Calculations on a Hf_{Ti}^{0} center in trigonal TiZrHfN3 (#156) (calculated in a cell of 24 atoms) with GGA-PBEsol yield a mean outward NN displacement Δr around the defect of 0.029 Å and a greatest distance moved by any host atom of 0.034 Å.